| formula | case | functional | remark | log10 of the uptake rate on Ru(0001) over that on HfO2 (150 °C) | log10 of the uptake rate on Ru(0001) over that on HfO2 (250 °C) | log10 of the uptake rate on Ru(0001) over that on HfO2 (350 °C) |
|---|---|---|---|---|---|---|
| bare Ru(0001) vs. a-HfO₂ (6.7 OH/nm²) | initial uptake of tetrakis(dimethylamido)hafnium after the inhibitor 1,3-dimethylimidazol-2-ylidene (100 Pa; a full layer wherever it stays), precursor pressure at the surface 10 Pa | transition-state theory on optB88-vdW//r2SCAN+rVV10 (no better than guessing on published processes) | r2SCAN+rVV10 missed its lab check on sticking probabilities; first steps on ideal surfaces, not a film's selectivity; one patch of a glass that a learned potential made; this approach missed its lab check on selectivity; uptake on Ru(0001) is rough | -35.4 | -30.7 | -27.4 |